## gas-phase dissociation In(EtCp)Me2⁺ (rearranged) → In(EtCp)Me + CH3⁺
ωB97M-V//ωB97X-D3(BJ) results
remark: not checked against measurements
E<sub>diss</sub> at 0 K: 5.19 eV

## electron-impact fragmentation of ZrHCl<sub>2</sub> gas into the cation ZrHCl⁺ and the atomic anion Cl⁻
CCSD(T)//ωB97X-D3(BJ) results
remark: not checked against measurements
0 K thermochemical threshold energy: 8.89 eV